DFT results

At the r²SCAN+rVV10 level, C7H5Br2O2Re (P21/m) (remark: without LO-TO splitting) shows a highest phonon wavenumber at q = 0 (without LO–TO splitting) of 3262 cm-1.

At the DFT-r2SCAN level, RbSr4(BO3)3 (Ama2) (at 600 K) shows a cubic force at classical thermal amplitudes (% of harmonic) of 21, a percentage of the inverse lifetime of heat-carrying phonons due to four-phonon collisions of 21 and an off-diagonal contribution to lattice thermal conductivity in percent of 52.

At the r²SCAN+rVV10 level, Ca4BiNTe (Cmcm) (remark: without LO-TO splitting) shows a highest phonon wavenumber at q = 0 (without LO–TO splitting) of 456 cm-1.

At the DFT-r2SCAN level, the C 1s core level of Nb3Al2C (P4132) (reference: graphite, in space group 194) shows an electron binding energy with the Fermi level taken as zero of 282.27 eV, a ΔBE of -2.13 eV, an initial-state BE shift of -0.84 eV and a final-state part of the XPS binding energy shift of -1.29 eV.